Computed values

With RPBE//rev-vdW-DF2, we obtain for CH2CHC adsorbed on Rh(211) (remark: the same calculation in rev-vdW-DF2 missed its lab check) a reaction energy of formation from gaseous CH₄ and gaseous H₂ of 3.30 eV.
With DD-PBE0, we obtain for substitutional N at the O site in amorphous InGaZnO₄ (EF at the CB minimum, chemical potentials set to half the N₂ and O₂ energies, oxygen site previously 1.86 Å from Ga, 1.97 Å from Zn and 2.21 Å from In) (remark: a learned potential made the glass; not checked against measurements, and a related check on crystals missed; one site in one model) an energy required to form the defect in charge state +1 of 5.64 eV and an energy required to form the defect in charge state -1 of 3.44 eV.